Formula & Symmetry & Functional & Result \\
\hline
Mn3CP & Cmcm & r²SCAN & shortest Mn–C bond length 1.92 Å; shortest Mn–P bond length 2.33 Å \\
NpIn7 & Fm-3m & r²SCAN & first-neighbor distance r(In–In) 3.32 Å; shortest Np–In bond length 3.32 Å \\
La2Fe & Pnma & r²SCAN & shortest La–Fe bond length 2.80 Å \\
Cu3(TeO3)2I2 & C2/m & r2SCAN+rVV10 & shortest Te–O bond length 1.85 Å; shortest Cu–O bond length 1.91 Å; shortest Cu–I bond length 2.64 Å \\
La3AgIn3 & C2/m & r²SCAN & shortest Ag–In bond length 2.81 Å; first-neighbor distance r(In–In) 2.91 Å; shortest La–In bond length 3.33 Å; shortest La–Ag bond length 3.34 Å \\
CaSiO3 & C2/m & r²SCAN & shortest Si–O bond length 1.59 Å; shortest Ca–O bond length 2.29 Å \\
SrLaY2S4 & P2/m & r²SCAN & shortest Y–S bond length 2.78 Å; shortest Sr–S bond length 2.94 Å; shortest La–S bond length 2.95 Å \\
Co2AuTa4Se12 & C2/m & r2SCAN+rVV10 & shortest Co–Se bond length 2.36 Å; shortest Au–Se bond length 2.50 Å; shortest Ta–Se bond length 2.50 Å \\
Nb6Mo3Fe & P21/m & r²SCAN & shortest Nb–Fe bond length 2.72 Å; shortest Nb–Mo bond length 2.72 Å; first-neighbor distance r(Nb–Nb) 2.77 Å \\
YbPd2Si2 & I4/mmm & r²SCAN & first-neighbor distance r(Si–Si) 2.33 Å; shortest Pd–Si bond length 2.45 Å; shortest Yb–Si bond length 3.15 Å \\
SiSe2 & Cmc21 & r2SCAN+rVV10 & shortest Si–Se bond length 2.26 Å \\
Rb2CaBe2S4 & C2/m & r²SCAN & shortest Be–S bond length 2.05 Å; shortest Ca–S bond length 2.75 Å; shortest Rb–S bond length 3.28 Å \\
La2CoIn & P4/mmm & r²SCAN & shortest La–Co bond length 3.13 Å; shortest La–In bond length 3.44 Å \\
LaPd3Si & P4mm & r²SCAN & shortest Pd–Si bond length 2.35 Å; shortest La–Pd bond length 3.08 Å \\
Fe(SO4)2 & R3 & r2SCAN+U & shortest S–O bond length 1.45 Å; shortest Fe–O bond length 1.99 Å \\
C6H6N2O2 & P21/c & r2SCAN+rVV10 & shortest H–N bond length 1.02 Å; shortest C–H bond length 1.08 Å; shortest C–O bond length 1.25 Å; shortest C–N bond length 1.32 Å; first-neighbor distance r(C–C) 1.37 Å \\